## Y2Ir3Al [R-3m]
r2SCAN results
mean Bader basin volume V_Bader of Y: 14.2 Å3
mean Bader basin volume V_Bader of Ir: 24.1 Å3
mean Bader basin volume V_Bader of Al: 6.2 Å3

## SrPdPt2Ga4 [No. 166]
r2SCAN results
mean Bader basin volume V_Bader of Sr: 20.2 Å3
mean Bader basin volume V_Bader of Pd: 15.9 Å3
mean Bader basin volume V_Bader of Pt: 24.0 Å3
mean Bader basin volume V_Bader of Ga: 16.2 Å3

## Be [P63/mmc]
r2SCAN results
mean Bader basin volume V_Bader of Be: 3.1 Å3

## Zn4InAs3 [R-3m]
r2SCAN results
mean Bader basin volume V_Bader of Zn: 15.5 Å3
mean Bader basin volume V_Bader of In: 27.4 Å3
mean Bader basin volume V_Bader of As: 26.9 Å3